r²SCAN+rVV10 gives the ligand transfer F* + SiCl4 → Cl* + SiFCl3, which hands Cl to a top Zn atom (originally bonded to 5 F) on (110) facet of ZnF2 (periodic surface cell, 1.65 nm² in area) (remark: not checked against measurements) an energy of the most strongly bound state found relative to the separated reactants of -1.69 eV and an energy change from the most tightly bound state found to the separated products of 0.89 eV.

rev-vdW-DF2 predicts that the elementary step CCC* → C2* + C* on the Al/Cu-terminated (101) surface of θ-CuAl2 (remark: the surface itself rearranges) has a d(C–C) at the saddle point for the bond being cleaved of 1.95 angstrom, a modulus of the imaginary harmonic frequency of the transition structure on a rigid slab of 307 cm^-1, a net atomic Bader charges summed over the adsorbate in the transition state of -4.28 e and a ΔE_ZPE‡ for the forward reaction of -0.07 eV.

RPBE ΔSCF on r²SCAN+rVV10 geometries predicts that a surface W atom (bonded to 10 W, and to Si and Cl of the adsorbate; 0.1 Å above the adsorbate-free surface's top heavy atom) beside reacted SiH3Cl (split into SiH3 (on W) and Cl (on W)) on pristine tungsten (110) substrate (adsorbate coverage of 0.88 per nm²) (remark: its lab check passed, but had no case like this; other products may be lower) has an EB(W 4f7/2) (EF = 0, calibrated to one experimental line) of 31.23 eV and a W 4f7/2 BE shift from the substrate signal of -0.16 eV.

r²SCAN-D4/SMD//B3LYP-D4 gives the aqueous cleavage of the Si-O bond of Si(OH)3-OH by H3PO4 (1 further explicit water, etchant at 1 mol/L, associative path) (remark: this method missed its lab check; in ωB97M-V/SMD it lies below a neighboring minimum, so is no barrier from that side) a ΔG‡(TS1) vs. separated reactants (Si–O formation + H transfer, 25 °C) of 38.9 kJ mol⁻¹.

DD-PBE0 on HSE06 geometries predicts that the B_Mg-Na_Mg complex in magnesium monoxide (charge +1, spin 1/2, about C1 symmetry, nucleus: Mg with 6 O at 2.02 to 2.12 Å, 2.11 Å from the atom with the most spin) (remark: the isotropic part lacks core polarization) has a ²⁵Mg Fermi contact term a_iso of 4.54 MHz and a b(²⁵Mg) = (A∥ − a)/2 of -0.89 MHz.

PBEsol ΔSCF on r²SCAN geometries predicts that the La_Hf-Cu_i complex in monoclinic hafnium(IV) oxide [P2_1/c] (charge 0, atom: Hf with 7 O at 2.02 to 2.26 Å and 1 Cu at 2.50 Å, 2.5 Å from the defect) (remark: such values missed their lab check, which had only other elements; the frozen core may make Hf's shifts 10 to 20% too large) has a Hf 4f core-level shift relative to the perfect crystal of -0.32 eV.

binary-encounter-Bethe (BEB) theory on G0W0 levels//ωB97X-D3(BJ) gives gaseous dmae (name: 2-dimethylaminoethoxyl radical) (remark: not checked against measurements) an electron-impact ionization rate constant (Maxwellian EEDF, Te = 2 eV) of 3.7e-16 m³/s, an electron-impact ionization rate constant (Maxwellian EEDF, Te = 3 eV) of 2.9e-15 m³/s, an electron-impact ionization rate constant (Maxwellian EEDF, Te = 5 eV) of 1.9e-14 m³/s and an electron-impact ionization rate constant (Maxwellian EEDF, Te = 10 eV) of 1e-13 m³/s.

HSE06 on r²SCAN geometries gives an O atom (bonded to 2 In and 2 Ga; to 1 In and 2 Ga without the defect; 2.55 Å from the defect) at an O vacancy (charge 0; the missing O was bonded to 2 In and 2 Ga; nearest metals Ga at 1.7 Å, Ga at 1.8 Å, In at 2.0 Å, In at 2.4 Å and In at 3.5 Å) in amorphous In-Ga-Zn-O (In:Ga:Zn = 3:2:1) (remark: such values missed their lab check; a learned potential made the glass; includes a lasting rearrangement of the glass) a C_Q (e²qQ/h) of ¹⁷O of -3.60 MHz.